{"compound": "Mg3TeO6", "space_group": "R3", "system": "Mg-on-Te antisite, at the defect's most favorable μ limit", "method": "r2SCAN with HSE06 band edges", "remark": "further charges may be stable", "defect formation energy ΔHD,q (q = -3, EF = EV) [eV]": 15.40, "defect formation energy ΔHD,q (q = -4, EF = EV) [eV]": 20.27}
{"compound": "AgYBaSe3", "space_group": "Cmcm", "system": "Mg-for-Y substitution", "method": "r2SCAN+rVV10 with HSE06 band edges", "acceptor ionization energy (0/-) [eV]": 0.03, "E_CBM - E(0/-) [eV]": 2.04}